Calculated properties

Formula	Space group	Method	Result
NiCo2Ti3	P4/mmm	r²SCAN	interband ε2 (3 eV) 27; interband ε2 (5 eV) 11
HfCuGa2	Cmcm	r²SCAN	interband ε2 (0.5 eV) 50; interband ε2 (0.75 eV) 40; interband ε2 (1 eV) 31; interband ε2 (1.25 eV) 23; interband ε2 (1.5 eV) 22; interband ε2 (2 eV) 21
Zn4Ir	Im-3m	r²SCAN	interband ε2 (3 eV) 12; interband ε2 (5 eV) 8.2
FeV5	Cmmm	r²SCAN	interband ε2 (3 eV) 21; interband ε2 (5 eV) 9.8
CuRhNiSb	F-43m	r²SCAN	interband ε2 (0.5 eV) 19; interband ε2 (0.75 eV) 7.0; interband ε2 (1 eV) 8.7; interband ε2 (1.25 eV) 14; interband ε2 (1.5 eV) 14; interband ε2 (2 eV) 7.5
Mo2W3Nb2	R-3m	r²SCAN	interband ε2 (0.5 eV) 60; interband ε2 (0.75 eV) 37; interband ε2 (1 eV) 37; interband ε2 (1.25 eV) 35; interband ε2 (1.5 eV) 32; interband ε2 (2 eV) 25
Bi4Ga4CdS	R3m	r2SCAN+rVV10	interband ε2 (0.5 eV) 5.4; interband ε2 (0.75 eV) 6.1; interband ε2 (1 eV) 8.7; interband ε2 (1.25 eV) 12; interband ε2 (1.5 eV) 20; interband ε2 (2 eV) 14
Ni5SbSe2	I4/mmm	r2SCAN+rVV10	interband ε2 (0.5 eV) 30; interband ε2 (0.75 eV) 32; interband ε2 (1 eV) 29; interband ε2 (1.25 eV) 26; interband ε2 (1.5 eV) 27; interband ε2 (2 eV) 18
GaZr4C2Sb	P-6m2	r²SCAN	interband ε2 (3 eV) 12; interband ε2 (5 eV) 10
PtCa2P	Amm2	r²SCAN	interband ε2 (0.5 eV) 21; interband ε2 (0.75 eV) 12; interband ε2 (1 eV) 11; interband ε2 (1.25 eV) 5.7; interband ε2 (1.5 eV) 4.9; interband ε2 (2 eV) 12
La3Mg3Ir2Pt	P-62m	r²SCAN	interband ε2 (0.5 eV) 95; interband ε2 (0.75 eV) 60; interband ε2 (1 eV) 45; interband ε2 (1.25 eV) 33; interband ε2 (1.5 eV) 23; interband ε2 (2 eV) 18
Ga2IrLa5	Pbam	r²SCAN	interband ε2 (0.5 eV) 81; interband ε2 (0.75 eV) 56; interband ε2 (1 eV) 37; interband ε2 (1.25 eV) 29; interband ε2 (1.5 eV) 24; interband ε2 (2 eV) 19
NiLaCa2Ba	P4/mmm	r²SCAN	interband ε2 (3 eV) 6.6; interband ε2 (5 eV) 2.2
titanium monoselenide (TiSe)	P-6m2	r²SCAN	interband ε2 (3 eV) 10; interband ε2 (5 eV) 11
ThGa2	P6/mmm	r²SCAN	interband ε2 (0.5 eV) 52; interband ε2 (0.75 eV) 40; interband ε2 (1 eV) 33; interband ε2 (1.25 eV) 31; interband ε2 (1.5 eV) 37; interband ε2 (2 eV) 21
Zr4LaSe8	R-3m	r2SCAN+rVV10	interband ε2 (0.5 eV) 15; interband ε2 (0.75 eV) 2.8; interband ε2 (1 eV) 0.80; interband ε2 (1.25 eV) 0.40; interband ε2 (1.5 eV) 0.40; interband ε2 (2 eV) 5.3